Calculated properties

At the r²SCAN level, the (110) face of Si2SnGe (P4/mmm) (5.4 Å thick film) shows a work function φ of 4.49 eV.

At the PBEsol+D3 level, InAlN2 (P3m1) (biaxially strained by +1.6% in the ordered crystal's own (0001) plane) shows a computed maximum bandgap in the neighbourhood of the Fermi energy of 1.018 eV and a computed E_gap (HOMO-LUMO) of 1.018 eV. Experimentally, Al0.5In0.5N (alloy, wurtzite, P63mc) has an optical gap of 2.56 eV (film, sputtered on sapphire, degenerate n-type 10^20-10^21 cm-3, Burstein-Moss shifted).

At the WC level, β-nickel hydride shows an electronic DOS in a window of about ±0.2 eV centered on the Fermi energy of 0.418 states/eV per atom and a mean magnitude of the group velocity on the Fermi surface of 4.122 10⁵ m/s.

According to PET-OMat-S (machine-learned potential), a neutral S vacancy (next to 1 Al) in RbAlHf2S5O (Cm) (30-atom cell, from the pure elements) has an energy of formation of 3.10 eV.

At the HSE06@PBE level, a 2D slab of Bi2Te2Se (R3m) (1-layer) (remark: doubtful) shows an ionization energy of 6.11 eV.

At the PBEsol level, a 2D slab of Pb4TeSe3 shows an E_f of -0.36 eV per atom.

According to EAM (force field), TiAg (C2/m) has an alloy formation energy referenced to the P63/mmc phases of titanium and silver of -9.801 meV/atom.

At the PET-OMat-S (machine-learned potential) level, a neutral Sb-on-S antisite (SbS) in cobalt antimony sulfide (P2_13) (vs. pure elements, 24 atoms/cell) shows an energy of formation of 1.74 eV.

According to r²SCAN, BaSrHfZrO6 (C2/c) (remark: doubtful) has a reciprocal of the direction-averaged inverse hole effective mass of 2.005 m_0.

According to LDA, a 2D slab of InGaSeTe (R3m) (3-layer slab) (remark: doubtful) has an ionization energy of 4.48 eV.

According to PBEsol, TaTiGe2Si2 (F222) has a lattice parameter a of 4.882 Å, a b-axis length of 8.423 Å, a unit-cell edge length c of 8.662 Å, a theoretical density of 8.024 g cm⁻³, an average distance from each atom to its closest neighbor of 2.569 Å and an average distance from Ta to its 10 nearest neighbors of 2.731 Å.

According to PBEsol, a neutral Pt monovacancy (VPt) (site 1 of 4) in Pt4SiGe3 (Pm) (vs. pure elements, 32 atoms/cell) has an energy of formation of 1.21 eV.

According to PBEsol, a film, in (110) orientation, of europium monoxide (ca. 9 Å thick, outermost europium exchanged for gadolinium) has a work function φ of 3.13 eV.

At the PBE level, the (100) face of FeB-type hafnium monosilicide (Pnma) (6.9 Å thick film) shows an average distance from each atom to its closest neighbor of 2.547 Å, a film thickness measured between the outermost atomic centers of 5.249 Å and a closest atom–atom distance of 2.438 Å.

At the PBE level, Pb incorporated on the In sublattice (PbIn) in CuPt-type InAlP2 (on 1 of 7 sublattice sites) shows a total magnetization of the cell of 0.926 Bohr magnetons and a max. atomic spin moment m_s of 0.098 Bohr magnetons.

According to PBEsol, the neutral Nb self-interstitial (Nb_i) in niobium diarsenide (C2/m) (36-site supercell, μ_As at the As-rich limit) (remark: doubtful: it includes the strain energy of another functional's geometry) has an energy of formation of 3.62 eV.